Crystal & Symmetry & System & Functional & Remark & Result \\
\hline
gas-phase reaction MoI4 + CH3OH → Mo(CH3O)I3 + HI & - & - & ωB97X-D3(BJ) & - & r(Mo–O) for the bond formed in the first product 1.82 angstrom; MBO of the newly formed Mo–O bond in product 1 1.06; Mo Hirshfeld charge (first product) 0.48 e; length of the new hydrogen–iodine bond in the second reaction product 1.61 angstrom; Mayer bond order between the newly bonded H and I atoms in the second product 0.99 \\
c-boron nitride & - & O at the N position paired with Si at the B position, ground-state configuration in each charge state & HSE06 & the pair may not be bound; not checked against measurements & (+2/0) transition level above the valence band 3.95 eV; d(E_T − E_V)/dp, +2/0 level 4 meV/GPa; pressure derivative of the (+2/0) level depth below the conduction-band minimum -1 meV/GPa \\
gaseous WF6(PMe3) & - & name: hexafluoro(trimethylphosphine)tungsten & G0W0@ωB97X-D3(BJ)//ωB97X-D3(BJ) & not checked against measurements & binding energy of the occupied level numbered 7 from the HOMO, degenerate sets counted once 14.1 eV; binding energy of the occupied level numbered 8 from the HOMO, degenerate sets counted once 14.4 eV; binding energy of the occupied level numbered 9 from the HOMO, degenerate sets counted once 14.7 eV; binding energy of the occupied level numbered 10 from the HOMO, degenerate sets counted once 14.9 eV; binding energy of the occupied level numbered 11 from the HOMO, degenerate sets counted once 15.3 eV; binding energy of the occupied level numbered 12 from the HOMO, degenerate sets counted once 15.4 eV \\
Al2O3 on (0001) GaN & - & Ga atom (bonded to 2 O at 1.90 to 2.04 Å and 2 N at 1.92 to 1.93 Å; bonded to the added O; 0.8 Å into the GaN from the interface at the Ga face (0001) of GaN) at an N vacancy with added O (charge +1; 1.5 Å into the GaN from the interface at the Ga face (0001) of GaN) in a stack & PBEsol ΔSCF on HSE06 geometries & atoms' shifts narrowly missed their lab check; one small model of the interface; the glass has partly ordered & ΔE_B(Ga 2p) relative to the same atom in the defect-free system 0.83 eV; initial-state contribution to the Ga 2p core-level shift relative to the same atom without the defect 0.74 eV; final-state relaxation contribution to the Ga 2p BE shift vs. the same atom with no defect 0.09 eV \\
the reaction W(CH3)6* + H* → W(CH3)5* + CH4* on W(110) & - & - & harmonic transition-state theory on r2SCAN+rVV10//rev-vdW-DF2 & the same calculation in rev-vdW-DF2 missed its lab check on barriers; the path may rise further; a lower path, on which other bonds change too, may exist; only an estimate, as no saddle converged; further bonds break past the saddle & log₁₀(k_1/s⁻¹), forward step, per site with θ = 1 for each adsorbed reactant, T = 200 °C 9.2; log₁₀(k_1/s⁻¹), forward step, per site with θ = 1 for each adsorbed reactant, T = 300 °C 9.7; log₁₀(k_1/s⁻¹), forward step, per site with θ = 1 for each adsorbed reactant, T = 400 °C 10.2; common logarithm of the rate constant of the back reaction in s⁻¹ per site, at 300 °C and unit coverages -22.3 \\
CH2CH2OH adsorbed on O-precovered Mo(110) with 10.7 O atoms per nm² & - & slab area 1.12 × 10⁻¹⁴ cm² per cell & rev-vdW-DF2 & the layer rearranges into a lower form than its reference; the layer has a lower arrangement that the search missed & shortest C-Mo distance (adsorbate C, surface Mo) 2.30 angstrom; shortest O-Mo distance (adsorbate O, surface Mo) 2.27 angstrom; longest C–H bond in the adsorbed species 1.11 angstrom; d(C–C) in the adsorbate 1.51 angstrom; adsorbate C–O bond length 1.51 angstrom; adsorbate O–H bond length 0.98 angstrom \\
sapphire (aluminum oxide) & - & Ta at the Al position, total magnetic moment 3 μB for q = -1 and 2 μB for q = -2 & HSE06 & one vibration describes it poorly; such barriers missed their lab check, and real ones can be far lower & E_b,n (classical, CC diagram, q = -1 before capture) 1.08 eV \\
hydroxylated wurtzite ZnO(0001), with 5.6 bridging OH per nm² & - & Cl atom (bonded to 2 Zn of the surface) of reacted TaCl5 (split into Cl4Ta (on O and Zn) and Cl (on Zn)), coverage 0.92 per nm² & r2SCAN ΔSCF on r2SCAN+rVV10 geometries & not checked against measurements; the slab has an unscreened polarization field; other products may be lower & Cl 2p3/2 chemical shift referenced to gas-phase TaCl5, mean of 5 Cl bonded to Ta -4.50 eV; initial-state contribution to the Cl 2p3/2 core-level shift relative to Cl bonded to Ta in gaseous TaCl5, a mean over 5 such atoms -3.28 eV; ΔE_FS(Cl 2p3/2) relative to the mean over 5 Cl atoms bonded to Ta in gaseous TaCl5 -1.22 eV \\
the reaction H2O* + I* → HI* + OH* on Si-terminated HfSi(210) (axes b < c < a) & - & - & harmonic transition-state theory on rev-vdW-DF2 & this method missed its lab check on barriers; a lower minimum lies just before the saddle & log₁₀(k_1/s⁻¹), forward step, per site with θ = 1 for each adsorbed reactant, T = 200 °C 3.9; log₁₀(k_1/s⁻¹), forward step, per site with θ = 1 for each adsorbed reactant, T = 300 °C 5.4; log₁₀(k_1/s⁻¹), forward step, per site with θ = 1 for each adsorbed reactant, T = 400 °C 6.5 \\
Al(Me-amd)Cl adsorbed on Al-terminated NiAl(100) & - & Me-amd: N,N'-dimethylacetamidinate & rev-vdW-DF2 & - & d(C–C) in the adsorbate 1.52 angstrom; adsorbate Al–Cl bond length 2.14 angstrom \\
HZO (HfZrO4) & Pc, monoclinic & Ga at the Hf position paired with Ta at the Hf position, ordered alloy, ground-state structure in each charge state & HSE06 & the supercell may bias an open shell's anisotropy; a charge isn't stable at this strain; not checked against measurements & change in defect formation energy at +2% biaxial strain in the (001) plane for charge state -1, with the Fermi level at the VBM -38 meV \\
gaseous AlH2(NEtMe) & - & name: (ethylmethylamido)dihydridoaluminium & G0W0@ωB97X-D3(BJ)//ωB97X-D3(BJ) & not checked against measurements & binding energy of the occupied level numbered 2 from the HOMO, degenerate sets counted once 11.2 eV; binding energy of the occupied level numbered 3 from the HOMO, degenerate sets counted once 11.6 eV; binding energy of the occupied level numbered 4 from the HOMO, degenerate sets counted once 12.5 eV; binding energy of the occupied level numbered 5 from the HOMO, degenerate sets counted once 13.1 eV; binding energy of the occupied level numbered 6 from the HOMO, degenerate sets counted once 13.4 eV; binding energy of the occupied level numbered 7 from the HOMO, degenerate sets counted once 13.9 eV \\